Computed values

| Crystal | Case | Method | Remark | Result |
|---|---|---|---|---|
| Ti(CH3)Cl3* → Ti(CH3)Cl2* + Cl* on Si-terminated C54-TiSi2(111) (8.8 preadsorbed Si/nm²) | surface cell area 1.36 nm² | harmonic transition-state theory on r2SCAN+rVV10//rev-vdW-DF2 | the same calculation in rev-vdW-DF2 missed its lab check on clean surfaces' barriers; may be too fast, as any rise to the separated fragments isn't counted | decadic logarithm of the forward rate coefficient in s⁻¹ at 200 °C 8.6; decadic logarithm of the forward rate coefficient in s⁻¹ at 300 °C 9.3; decadic logarithm of the forward rate coefficient in s⁻¹ at 400 °C 9.8; common logarithm of the reaction probability per molecule striking the surface from the gas at 300 °C -3.5 |
| cleavage by OH⁻ with N(CH3)4⁺ of the Si–O bond of Si(NH2)3–OSiH3, a silicon oxynitride cluster, in aqueous medium | associative mechanism, 3 additional explicit waters, preformed etchant complex at 1 mol/L | ωB97M-V/SMD//B3LYP-D4 | this method missed its lab check | Gibbs free energy barrier at 25 °C (largest rise from the reactants or any preceding minimum) 56.7 kJ/mol; per-bond log10 TST rate (rate in s⁻¹) for 1 M preassociated etchant at T = 25 °C 2.9 |
| m-hafnium dioxide | N–Li defect pair (N_O–Li_i), charge +1, spin 1/2, on the O site with 3 Hf at a mean 2.08 Å, about C1 symmetry, nucleus: O with 3 Hf at 2.07 to 2.15 Å and 1 Li at 2.27 Å, 2.67 Å from the atom with the most spin | hybrid DFT (HSE06) | this charge is never the stable one | N_p↑ − N_p↓ in the atom's PAW sphere 0.032 electrons |
| 4H-SiC(0001) with a monolayer of H (one on each outermost Si atom) | etch step (*C)3Si(OH) + H2O(g) → (*C)2Si(OH)2 + *CH (H2O breaking the Si-C back bond), 0.98 nm² surface cell | transition-state theory on HSE06-D3(BJ)//r2SCAN+rVV10 with a ωB97M-V cluster correction | r2SCAN+rVV10 missed its lab check on barriers; on the hexagonally stacked one of this polytype's two terraces | log₁₀ of the barrier-crossing rate (s⁻¹ per free site) from the gas phase at 25 °C and 1 Torr -45.3; log₁₀ of the barrier-crossing rate (s⁻¹ per free site) from the gas phase at 250 °C and 1 Torr -25.3; log₁₀ of the barrier-crossing rate (s⁻¹ per free site) from the gas phase at 600 °C and 1 Torr -14.5; log10 of the rate constant in s⁻¹ for reaction from the adsorbed state at 25 °C -41.2; log10 of the rate constant in s⁻¹ for reaction from the adsorbed state at 250 °C -19.2; log10 of the rate constant in s⁻¹ for reaction from the adsorbed state at 600 °C -7.5 |